Simulation summary

LAK on r²SCAN geometries run on a-InGaZnO4 (cooling rate 270 K/ps), Ga atom (neighbours O at 1.84, 1.85, 1.85 and 1.89 Å; nearest metal Ga at 3.06 Å; 4.18 Å from the defect) at an O vacancy (charge +1; the missing O was bonded to 1 In, 1 Ga and 2 Zn; nearest metals Ga at 1.8 Å, Zn at 2.1 Å, In at 2.3 Å, Zn at 2.7 Å and Ga at 3.5 Å) (remark: a learned potential made the glass; it may ionize in a larger cell; this form is never the stable one in HSE06) finished: s-projected atomic spin population (PAW sphere) = 0.004 electrons, p-electron spin moment of the atom within its PAW sphere = 0.005 electrons, d-projected spin population within the atomic PAW sphere = 0.001 electrons